formula, symmetry, case, functional, remark, result
reduced-density amorphous InGaZnO₄ (ρ = 5.53 g cm⁻³), -, "In atom (bonded to 6 O; 2.64 Å from the defect) at interstitial H (charge +1; as a hydroxyl; nearest metals Zn at 2.5 Å, In at 2.6 Å, In at 2.6 Å, In at 2.7 Å and Ga at 2.9 Å)", r2SCAN, "not checked against measurements; a learned potential made the glass; without the cell's charged background, about 0.2 eV higher per unit of positive charge; with the core hole its sign may differ", initial-state In 1s core-level binding energy shift relative to the In average in the defect-free film 0.44 eV; defect-induced initial-state shift in the In 1s binding energy of the same atom 0.42 eV
"hydroxylated monoclinic ZrO2(-111), with 4.5 bridging OH per nm², carrying the product of MoCl5 → MoCl4* + Cl*", -, "H2 adsorbed, 1.33 nm² cell", transition-state theory on ωB97M-V//r²SCAN+rVV10, not checked against measurements; the precursor's own reaction is doubtful; the reference surface relaxed to a lower form, log10 of the molecular desorption rate constant in s⁻¹ at 150 °C 12.8; log10 of the molecular desorption rate constant in s⁻¹ at 250 °C 13.0; log10 of the molecular desorption rate constant in s⁻¹ at 350 °C 13.0; log10 of the molecular desorption rate constant in s⁻¹ at 450 °C 13.1
amorphous Ga-Zn oxide (Ga:Zn = 1:1), -, "Ga atom (bonded to 4 O; 3.11 Å from the defect) at interstitial H (charge -1; as H on metal; nearest metals Zn at 1.6 Å, Ga at 2.6 Å, Zn at 2.6 Å, Zn at 3.0 Å and Ga at 3.1 Å)", r2SCAN, "not checked against measurements; a learned potential made the glass; usually not the lowest form at this charge; without the cell's charged background, about 0.2 eV higher per unit of positive charge; with the core hole its sign may differ", initial-state Ga 1s core-level binding energy shift relative to the Ga average in the defect-free film -0.10 eV; defect-induced initial-state shift in the Ga 1s binding energy of the same atom 0.11 eV
electron-attachment-induced SH loss from gas-phase SiH₂(SH) giving SiH₂⁻, -, -, B2GP-PLYP-D3(BJ)//ωB97X-D3(BJ), not checked against measurements, thermochemical threshold at 0 K 1.85 eV
the aqueous cleavage of the Si-O bond of Si(OSiH3)(OH)2-OSiH3 (a cluster model of SiO2) by acid hydrolysis with H3O⁺, -, "3 further explicit waters, etchant at 1 mol/L, associative path", DLPNO-CCSD(T)/CBS//B3LYP-D4 plus ωB97M-V/SMD solvation, "this method missed its lab check; probably too high, as the hydronium must stay beside the bond", Gibbs energy of activation at 25 °C taken as the largest increase from the reactants or any preceding minimum 93.7 kJ/mol; log10 of the per-bond transition state theory rate in s⁻¹ at 25 °C in 1 M etchant -3.6
"H/Si(001)-(2×1), H-covered everywhere but the reaction site", -, "reaction SiH2Cl2(g) → SiH2Cl* + Cl* (dissociative adsorption) at neighbouring atoms of two dimers in one row (bare Si and bare Si), 2.36 nm² cell", transition-state theory on HSE06-D3(BJ)//r²SCAN+rVV10, r2SCAN+rVV10 missed its lab check on barriers, log10 of the rate constant in s⁻¹ from the adsorbed state at 800 °C 10.6; log10 of the rate constant in s⁻¹ from the adsorbed state at 1000 °C 10.8
TiSi₂, "Fddd, orthorhombic", "free-standing wire, 0.44 nm across and running along [010],, with a the shortest axis and c the longest, 9 atoms per repeat, as Ti3Si6", r2SCAN, "partly reconstructed from the ideal cut; magnetic here, unlike the bulk, perhaps spuriously", broadened density of states at the Fermi level (E_F in the band gap) 0.000 states/(eV atom)
pair of neutral Sc and Y atoms in vacuum, -, "lowest electronic state found, relative to the separate atoms", scalar-relativistic Hartree-Fock, not checked against measurements, E_int at R = 0.6 Å 842.5 eV; E_int at R = 0.7 Å 520.1 eV; E_int at R = 0.8 Å 327.8 eV; E_int at R = 0.9 Å 208.9 eV; E_int at R = 1 Å 136.7 eV; E_int at R = 1.1 Å 91.36 eV
HF₂⁻-mediated Si–O bond scission in the SiO₂ model cluster SiF₃-OSi(OH)F₂ in water, -, "3 further explicit waters, etchant at 1 mol/L, associative path", ωB97M-V/SMD//B3LYP-D4, this method missed its lab check, "reactant-complex free energy at 25 °C, referenced to the free reactants 11.9 kJ/mol; G(TS1) − ΣG(isolated reactants) at 25 °C (Si–F bond formation and 2 H transfers) 12.4 kJ/mol; G_rel of the 1st intermediate (adduct, T = 25 °C, referenced to separated reactants) -38.3 kJ/mol; free energy of the second transition state (Si–F bond formation and hydrogen transfer) with respect to the isolated reactants at 25 °C -25.1 kJ/mol; free energy of intermediate 2 (an adduct) with respect to the isolated reactants at 25 °C -52.0 kJ/mol; free energy of the third transition state (Si-O bond breaking with hydrogen transfer) with respect to the isolated reactants at 25 °C -49.7 kJ/mol"
the gas-phase dissociative ionization e⁻ + SiCl2(OEt) → SiCl2⁺ + OEt + 2 e⁻, -, -, ωB97M-V//ωB97X-D3(BJ), not checked against measurements; a structure keeps a stray imaginary mode, thermochemical threshold at 0 K 12.46 eV
splitting of chemisorbed or physisorbed CHCCC into CCC* + CH* on aluminum-terminated θ-CuAl₂(001), -, -, harmonic transition-state theory on RPBE//rev-vdW-DF2, the surface itself rearranges, "log10 of the forward rate constant in s⁻¹ at 200 °C -4.0; log10 of the forward rate constant in s⁻¹ at 300 °C -1.0; log10 of the forward rate constant in s⁻¹ at 400 °C 1.1; common logarithm of the rate constant of the back reaction in s⁻¹ per site, at 300 °C and unit coverages -0.7"
AlHCl₂(ads) → AlCl₂(ads) + H(ads) on IrAl(110) with mixed Al/Ir termination, -, -, optB88-vdW//rev-vdW-DF2, this method puts whole depositions too far uphill; a bond is so stretched that an adsorbate may be little more than its pieces, reaction energy for separately adsorbed reactants and products 0.01 eV
bcc Mo(110) / 7.1 F atoms per nm² / bcc W(110) junction, -, "listed from the bottom up, strained by up to 0.3%, close-packed rows parallel", PBEsol with spin–orbit coupling + Landauer transport, the same calculation in r2SCAN missed its lab check on sharp joins of pure metals; an idealized interface, "AR 1.29 fΩ m²; mean probability of electron backscattering into the lower Mo for incidence from that side 64.2 %; mean electron reflectance for downward incidence from the upper W 44.2 %; area-normalised Landauer conductance, G/A 0.4198 ×10¹⁵ S/m²"
a-In–Ga–Zn–O with cation ratio In:Ga:Zn = 3:2:1, -, "O atom (bonded to 1 In and 2 Ga; 3.80 Å from the defect) at interstitial H (charge +1; as a hydroxyl; nearest metals Ga at 2.4 Å, In at 2.6 Å, In at 2.9 Å, In at 2.9 Å and In at 3.1 Å)", r2SCAN, "not checked against measurements; a learned potential made the glass; includes a lasting rearrangement of the glass; without the cell's charged background, about 0.2 eV higher per unit of positive charge; with the core hole its sign may differ", initial-state O 1s core-level binding energy shift relative to the O average in the defect-free film 0.16 eV; defect-induced initial-state shift in the O 1s binding energy of the same atom 0.10 eV
outdiffusion of atomic oxygen at the nickel/silicon-terminated NiSi(111) surface, -, "axes b < a < c, 1.3 O atoms/nm², from its most stable site 2.15 to 4.3 Å deep to that up to 2.15 Å deep", RPBE + harmonic transition-state theory on rescaled rev-vdW-DF2 geometries and vibrations, "not checked against measurements; a lower minimum on the inner side makes the barrier from there higher; rough, as the saddle is mainly a motion of other atoms; the saddle leads to a state with a displaced host atom", log10 k (k in s⁻¹) at 200 °C 6.2; log10 k (k in s⁻¹) at 300 °C 7.4; log10 k (k in s⁻¹) at 400 °C 8.2
pair of neutral Ni and Ta atoms in vacuum, -, "lowest electronic state found, the interaction energy over the bare nuclei's repulsion", scalar-relativistic r²SCAN, "not checked against measurements; lacks spin-orbit coupling, which matters here", screening function χ at an internuclear separation of 1 Å 0.00447; screening function χ at an internuclear separation of 1.1 Å 0.00289; screening function χ at an internuclear separation of 1.2 Å 0.00184; screening function χ at an internuclear separation of 1.3 Å 0.00113; screening function χ at an internuclear separation of 1.4 Å 0.000660; screening function χ at an internuclear separation of 1.5 Å 0.000348
AlN, -, "B_Al-Be_Al, charge -1, C1 symmetry", r2SCAN, -, ⟨d(B–N)⟩ over 2 N neighbors of the defect B 1.646 angstrom; ⟨d(Be–N)⟩ over 2 N neighbors of the defect Be 1.797 angstrom; total spin moment m_spin 0 μB
gas-phase ion-pair formation e⁻ + Si(vinyl)F2 → Si(vinyl)F⁺ + F⁻ + e⁻, -, -, r²SCAN-D4//ωB97X-D3(BJ), not checked against measurements, thermochemical threshold at 0 K 10.48 eV
phosphosilicate glass (PSG) with P:Si = 1:8 (Si₃₂P₄O₇₄ model), -, "reaction Si-O + HBr → Si-Br + H-O of one molecule with one Si-O bond, at one 1.63 Å bond picked for a low transition state, with the attacked Si bonded to 4 O, and the leaving O to 2 Si at an angle of 127° to the bond", r²SCAN on r²SCAN+rVV10 geometries, not checked against measurements; the glass is a bond-switching model, pre-reactive complex energy relative to the separated reactants (free molecule and empty glass) -0.02 eV
"near-interfacial V_O defect with one F atom added, a-SiO₂ on a-InGaZnO₄", -, 1.6 Å into the amorphous SiO2 from interface 1, r2SCAN, one site in one model; shallow levels aren't counted; includes a wider rearrangement of the stack, q for E_VBM ≤ E_F ≤ E_CBM in a-InGaZnO₄ 1 e
gaseous GaMe2(CF3), -, name: dimethyl(trifluoromethyl)gallium, r²SCAN-D4//ωB97X-D3(BJ), this method's mean absolute error is over its lab check's limit, VIE 9.84 eV
reaction ScBr₃(g) + Si₂H₆(g) → Sc(SiH₃)Br₂(g) + SiH₃Br(g), -, -, PW6B95-D3(BJ)//ωB97X-D3(BJ), not checked against measurements, H(products) − H(reactants) at 298 K 137.2 kJ/mol
the gas-phase dissociation SiF3(OtBu)⁺ → SiF2(OtBu) + F⁺, -, -, ωB97M-V//ωB97X-D3(BJ), not checked against measurements, ΔE_diss(0 K) 14.38 eV
SiI₃CH₃ adsorbed on the Si-terminated TiSi(210) surface (b < c < a), -, -, detailed balance with unit sticking on rev-vdW-DF2, "this method missed its lab check on binding energies; an adsorbate has partly split; some starts fell apart, so it may be short-lived", log10 of the desorption rate constant in s⁻¹ at 200 °C -3.3; log10 of the desorption rate constant in s⁻¹ at 300 °C 0.2; log10 of the desorption rate constant in s⁻¹ at 400 °C 2.7
WSi2, I4/mmm, "free-standing 1.95 nm thick (001) film, 15 atomic layers, both faces Si-terminated and cut 1.29 Å above the next W layer", r2SCAN, -, DOS at E_F 0.136 states/(eV atom)
clean molybdenum (110) surface, -, "isopropoxodimethylaluminium adsorbed, 1.12 nm² cell", rev-vdW-DF2//r²SCAN+rVV10, this method missed its lab check on desorption, molecular ΔE_ads (negative for binding) -2.50 eV
"2H-WS₂:Nb (P63/mmc, [Nb] = 7.7×10²⁰ cm⁻³, 4.17% of W sites)", -, "bulk layered crystal, periodic array of neutral dopants, at the undoped r2SCAN+rVV10 lattice, no spin-orbit coupling", r²SCAN on r²SCAN+rVV10 geometries, the same calculation in HSE06 missed its lab check, optical effective mass of the undoped host at the same hole concentration in the rigid-band approximation 0.791 m0; unscreened free-carrier plasma energy from rigid emptying of the undoped host's valence bands to the same hole concentration 1.16 eV
clean ruthenium (0001) surface, -, "reaction Ru(EtCp)2 → C14H17Ru* + H* (by C-H scission; Ru(EtCp)2 = bis(ethylcyclopentadienyl)ruthenium) at a full inhibitor layer of trimethylamine (bound by NMe3 → C3H8N* + ½ H2; 3.2 per nm²), less one molecule per cell,, 1.57 nm² cell, gas at 10 Pa", transition-state theory on r²SCAN+rVV10, not checked against measurements; assumes that the H is carried off; with estimated vibrations, "lg(r_net / s⁻¹) per site, competing pathways excluded, T = 150 °C 4.2; lg(r_net / s⁻¹) per site, competing pathways excluded, T = 250 °C 4.1; lg(r_net / s⁻¹) per site, competing pathways excluded, T = 350 °C 4.1"
a-In₂O₃, -, "O atom (bonded to 3 In at 2.02 to 2.22 Å), defect-free, quenched sample 1", HSE06 on r²SCAN geometries, "such values missed their lab check; a learned potential made the glass; the sign means little, as η is near 1", ¹⁷O NMR quadrupolar coupling parameter C_Q -4.99 MHz
antipolar orthorhombic (Pbca) Hf0.5Zr0.5O2 with W on 12.5% of the cation sites and compensating vacancies on 6.25% of the cation sites, -, "stress-free, one quasi-random Zr14Hf12W4O64 cell", r²SCAN+rVV10, -, V per cation 32.89 Å3
clean tungsten (110) surface, -, "TaCl5 adsorbed on a full inhibitor layer of butanethiol (bound by BuSH → C4H9* + S* + ½ H2; 2.7 per nm²), less one molecule per cell,, 1.48 nm² cell, gas at 10 Pa", transition-state theory on optB88-vdW//r²SCAN+rVV10, not checked against measurements; with estimated vibrations, "log10 θ_eq of the intact molecule at 400 °C, neglecting reactions 0.0"
a free-standing (111) film of 5 cation layers cut from polar orthorhombic (Pca21) HfO2, -, "polar axis c, with 3 NH3 taken up on each face per 45 Å² cell", one-shot HSE06 on r²SCAN+rVV10 orbitals and geometries, not checked against measurements; the lowest empty level may be a vacuum state; sensitive to the arrangement of H; the k-mesh can miss a band edge, EA of the positively polarized surface 0.66 eV; electron affinity χ of the negatively poled surface 2.25 eV; calculated bandgap (counting any surface states) 2.89 eV